scalar-relativistic PBE0 run on single gas-phase pair of neutral S and Sn atoms, b = 0 trajectory on the lowest electronic state found, as a function of relative translational energy (remark: not checked against measurements) finished: closest-approach distance at 1000 eV = 0.572 Å, closest-approach distance at 3000 eV = 0.3861 Å
scalar-relativistic MP2 run on single gas-phase pair of neutral Li and Tc atoms, b = 0 trajectory on the lowest electronic state found, as a function of relative translational energy (remark: not checked against measurements) finished: closest-approach distance at 1000 eV = 0.3183 Å, closest-approach distance at 3000 eV = 0.1842 Å
scalar-relativistic ωB97M-V run on single gas-phase pair of neutral C and I atoms, b = 0 trajectory on the lowest electronic state found, as a function of relative translational energy (remark: not checked against measurements) finished: closest-approach distance at 1 eV = 1.565 Å, closest-approach distance at 3 eV = 1.498 Å, closest-approach distance at 10 eV = 1.356 Å, closest-approach distance at 30 eV = 1.166 Å, closest-approach distance at 100 eV = 0.901 Å, closest-approach distance at 300 eV = 0.656 Å
scalar-relativistic r2SCAN run on single gas-phase pair of neutral Si and Y atoms, b = 0 trajectory on the lowest electronic state found, as a function of relative translational energy (remark: not checked against measurements) finished: closest-approach distance at 1 eV = 1.858 Å, closest-approach distance at 3 eV = 1.756 Å, closest-approach distance at 10 eV = 1.552 Å, closest-approach distance at 30 eV = 1.312 Å, closest-approach distance at 100 eV = 1.029 Å, closest-approach distance at 300 eV = 0.752 Å